Simulation summary

bare w-ZnO(10-10), adsorbed product of the step SiH2(NEt2)2 → SiH2(NEt2)* + NEt2*, areal coverage of 0.75 per square nanometer by r2SCAN on r2SCAN+rVV10 geometries (remark: the product may have lower forms) → change in vacuum level on adsorption (after minus before) -1.06 eV
SiO$_{2}$(101) (α-cristobalite, single SiOH: 4.9 nm⁻²), adsorbed product of the step O-Y(C5H5)2* + O3 → O-Y(C5H5)(C5H5O3)* (earlier: YCp3 binds at O-H and loses Cp as CpH), areal coverage of 0.61 per square nanometer by r2SCAN on r2SCAN+rVV10 geometries (remark: the product may have lower forms) → change in vacuum level on adsorption (after minus before) -0.09 eV
fluorinated m-HfO$_{2}$(-111) at a coverage of 18.3 F atoms nm⁻², intact adsorbed TaCl5, areal coverage of 0.76 per square nanometer by r2SCAN on r2SCAN+rVV10 geometries (remark: the surface is metastable, as it has a lower form; partly dissociated, with a bond stretched by over 18%; a bond of the surface opens) → change in vacuum level on adsorption (after minus before) -0.92 eV
amorphous Al$_{2}$O$_{3}$ with 7.2 OH groups/nm², intact adsorbed (2,4-dimethylpentadienyl)(ethylcyclopentadienyl)ruthenium, areal coverage of 0.90 per square nanometer by r2SCAN on r2SCAN+rVV10 geometries (remark: one small patch, and a learned potential made the glass; the surface is metastable, as it has a lower form) → change in vacuum level on adsorption (after minus before) -0.48 eV
bare Ge(100) p(2×2) surface with tilted dimers, adsorbed product of the step ZnEt* → Zn* + Et* (earlier: ZnEt2 dissociates at its bond to Et), areal coverage of 0.78 per square nanometer by r2SCAN on r2SCAN+rVV10 geometries (remark: the product may have lower forms) → change in vacuum level on adsorption (after minus before) -0.52 eV
bare GaAs(110), reacted H2O2 (split into H2O (on Ga) and O (on As and Ga)), coverage 0.74 per nm² by r2SCAN on r2SCAN+rVV10 geometries (remark: other products may be lower) → change in vacuum level on adsorption (after minus before) -0.31 eV
clean (0001) surface of β-Si$_{3}$N$_{4}$, intact adsorbed SiH2I2, areal coverage of 0.67 per square nanometer by r2SCAN on r2SCAN+rVV10 geometries (remark: the surface is metastable, as it has a lower form; at best metastable, as a reacted form is lower) → change in vacuum level on adsorption (after minus before) -1.10 eV
bare (-111) surface of monoclinic ZrO$_{2}$, reacted SiMe3(OH) (split into C3H9OSi (on Zr) and H (on O)), areal coverage of 0.75 per square nanometer by r2SCAN on r2SCAN+rVV10 geometries (remark: other products may be lower) → change in vacuum level on adsorption (after minus before) -0.23 eV